In2Sc3N5 (space group C2/m, no. 12) by SOGGA (remark: doubtful: it includes the strain energy of another functional's geometry) → formation energy -1.15 eV per atom
Cd2AgInS4 (space group Cm, no. 8) by PET-OMAD-S (machine-learned potential) (remark: without LO-TO splitting) → highest phonon wavenumber at q = 0 (without LO–TO splitting) 317 cm-1
Sb2Se2Te (space group R-3m, no. 166), uniaxial strain ε = -1% along [11-20] by HSE12s+SOC → calculated minimum vertical band gap 0.458 eV
TiTaP (space group Pmmn, no. 59) by PBEsol → v_L (polycrystal) 5.643 km s⁻¹, aggregate shear-wave velocity V_S 3.008 km s⁻¹, Debye temperature derived from elastic moduli 402.5 K